With SevenNet-l3i5 (machine-learned potential), we obtain for Lu<sub>3</sub>S<sub>4</sub> (C2/m, No. 12) a Voigt–Reuss–Hill shear modulus of 31.46 GPa, an aggregate Young's modulus Y (VRH) of 80.54 GPa, a highest zone-center phonon frequency of the computed cell of 329.8 cm-1, a Poisson's ratio ν<sub>H</sub> in the Hill approximation of 0.280, an aggregate compressional wave velocity V<sub>P</sub> of 3.898 km s⁻¹ and a v<sub>t</sub> (polycrystal) of 2.155 km s⁻¹.

With SevenNet-0 (machine-learned potential), we obtain for Na<sub>3</sub>TiCo<sub>2</sub>O<sub>6</sub> (C2/m, No. 12) a Voigt–Reuss–Hill shear modulus of 26.24 GPa, an aggregate Young's modulus Y (VRH) of 71.61 GPa, a highest zone-center phonon frequency of the computed cell of 524.8 cm-1, a Poisson's ratio ν<sub>H</sub> in the Hill approximation of 0.364, an aggregate compressional wave velocity V<sub>P</sub> of 5.386 km s⁻¹ and a v<sub>t</sub> (polycrystal) of 2.489 km s⁻¹.